First-principles data

* holmium gallium aluminum silicide (Ho4Ga2AlSi2) (P63/mmc): DFT (r2SCAN) (remark: 4f moments left out) net moment 0.0 μB/atom
* D8m Mo5Si3: DFT (r2SCAN) net moment 0.0 μB/atom
* Fe4Sc2O9 (R-3c): r²SCAN+U net moment 0.0 μB/atom
* MgNi2O4 (I41/amd): r²SCAN+U net moment 0.3 μB/atom
* intermetallic ScNiAl2 (Cmcm): DFT (r2SCAN) net moment 0.0 μB/atom
* Mg3SbP (P63cm): HSE06+D3 net moment 0.0 μB/atom
* FeAlGe2 (Pmma): DFT (r2SCAN) (remark: the magnetic order is undecided) net moment 0.0 μB/atom
* Zn3Ge3N4 (P-3m1): DFT (r2SCAN) net moment 0.0 μB/atom
* MnSnO6H6 (R-3): r²SCAN+rVV10 net moment 0.0 μB/atom
* manganese gallium boride (MnGaB) (P2/c): DFT (r2SCAN) (remark: the magnetic order is undecided) net moment 0.2 μB/atom
* calcium vanadium oxide (Ca4VO5) (R-3m): DFT (r2SCAN) net moment 0.0 μB/atom
* iron boride (FeB2) (Pnma): DFT (r2SCAN) net moment 0.0 μB/atom